{"formula": "NaSi6", "sg": "Cmcm, no. 63", "xc": "PBEsol", "computed energy band gap [eV]": 0.00}
{"formula": "HfTiMoSi6", "sg": "P2, no. 3", "case": "tantalum on the titanium site, 1 in 4", "xc": "HSE06", "substitution energy [eV]": 0.13}